Computed values

Crystal; Case; Functional; Remark; Result
the reaction N2H4* → 2 NH2* on Mo(110) precovered with 3.6 Br per nm²; 1.12 nm² cell; r2SCAN+rVV10//rev-vdW-DF2; "the same calculation in rev-vdW-DF2 missed its lab check on clean surfaces' barriers; any barrier to entering the layer is left out"; energy of the transition state relative to the gas-phase reactant -1.48 eV
the reaction Ru(EtCp)(dmpd)* → Ru(cyclo[C(CHCH3)CHCHCHCH])(dmpd)* + H* on Ru(0001) precovered with 1.3 dmpd per nm²; 1.59 nm² cell, dmpd: 2,4-dimethylpentadienyl; r2SCAN+rVV10//rev-vdW-DF2; "the same calculation in rev-vdW-DF2 missed its lab check on clean surfaces' barriers; any barrier to entering the layer is left out"; energy of the transition state relative to the gas-phase reactant -0.99 eV
reaction Al(acac)(CH3)2* → Al(acac)(CH3)* + CH3* on Rh(111); acac: acetylacetonate; rev-vdW-DF2; this method missed its lab check; energy of the transition state relative to the gas-phase reactant -2.17 eV
the reaction MoO2Cl2* → MoOCl2* + O* on Si-terminated tetragonal MoSi2(112) precovered with 8.1 Cl per nm²; 1.24 nm² cell; rev-vdW-DF2; "this method missed its lab check on clean surfaces' barriers; the layer has a lower arrangement that the search missed; the surface itself rearranges; the layer rearranges into a higher form than its reference, and a lower one may exist; may include a further rebuilding of the surface"; "energy of the transition state relative to the gas-phase reactant -0.75 eV; energy of the transition state less that on the clean surface, both relative to the gas 1.82 eV"
elementary step O₂* → 2O* on Ir(111) in the presence of 1.9 acac* per nm²; 1.61 nm² cell, acac: acetylacetonate; r2SCAN+rVV10//rev-vdW-DF2; "the same calculation in rev-vdW-DF2 missed its lab check on clean surfaces' barriers; the barrier may be too high, as the path starts above the reactants' lowest state; any barrier to entering the layer is left out"; energy of the transition state relative to the gas-phase reactant -1.38 eV
the reaction AlH3(N(CH3)3)* → AlH2(N(CH3)3)* + H* on Al-terminated θ-CuAl2(001) precovered with 2.2 dmap per nm²; 1.83 nm² cell, dmap: 1-dimethylamino-2-propoxide; r2SCAN+rVV10//rev-vdW-DF2; "the same calculation in rev-vdW-DF2 missed its lab check on clean surfaces' barriers; the saddle has no imaginary mode on a rigid slab; the surface itself rearranges"; energy of the transition state relative to the gas-phase reactant -0.55 eV